First-principles data

- AuCu5Zn2 in Pbam, neutral Cu vacancy (site 2 of 3), 32-atom cell: PBEsol D(E) averaged from about 0.4 eV below to about 0.4 eV above EF 0.294 states/eV per atom
- TiCu4 in I4/m, magnesium atom occupying a titanium lattice site (Mg_{Ti}), substitution level 1/6: r2SCAN+SOC D(E) averaged from about 0.4 eV below to about 0.4 eV above EF 0.331 states/eV per atom
- Sc6TeS4 in C2/m: r²SCAN D(E) averaged from about 0.4 eV below to about 0.4 eV above EF 0.572 states/eV per atom, isotropic shear modulus μ (Hill approximation) 51.26 GPa, Hill-averaged Young's modulus 128.9 GPa, Poisson's ratio (Voigt–Reuss–Hill average) 0.257, longitudinal wave velocity of the polycrystalline aggregate 6.278 km s⁻¹, polycrystalline shear wave velocity 3.590 km s⁻¹
- LaPt3Al2 in P6/mmm, neutral aluminum-site vacancy (V_{Al}), periodic cell with 36 atoms: PBEsol D(E) averaged from about 0.4 eV below to about 0.4 eV above EF 0.395 states/eV per atom
- η2-AlCu: mBEEF D(E) averaged from about 0.4 eV below to about 0.4 eV above EF 0.206 states/eV per atom
- Hf3Sc3Au8 in Amm2: r²SCAN D(E) averaged from about 0.4 eV below to about 0.4 eV above EF 0.662 states/eV per atom, mixing energy relative to Sc3Au4 and Hf3Au4 in the I4/mmm structure 18.91 meV/atom
- W2ReMoS6Se2, sheet: N12 D(E) averaged from about 0.4 eV below to about 0.4 eV above EF 0.331 states/eV per atom, mixing energy relative to isostructural WMoS3Se and WReS3Se sheets 3.481 meV/atom
- AgCu in R-3m, cadmium atom occupying a silver lattice site (Cd_{Ag}) (site 3 of 3), x_Cd = 6.67%: r²SCAN D(E) averaged from about 0.4 eV below to about 0.4 eV above EF 0.266 states/eV per atom
- BaPtZn in P63/mmc, indium atom occupying a zinc lattice site (In_{Zn}), substitution level 1/12: r2SCAN+SOC D(E) averaged from about 0.4 eV below to about 0.4 eV above EF 0.451 states/eV per atom
- TaNb4Ge3 in C2/c, neutral Ta-on-Nb antisite, 32-atom cell: HSE06 D(E) averaged from about 0.4 eV below to about 0.4 eV above EF 0.410 states/eV per atom
- Ti4CuSe8 in I-4m2: r²SCAN D(E) averaged from about 0.4 eV below to about 0.4 eV above EF 0.521 states/eV per atom
- Ag2RhBr6 in P-31m, neutral O interstitial, 27-atom cell: rVV10 D(E) averaged from about 0.4 eV below to about 0.4 eV above EF 0.727 states/eV per atom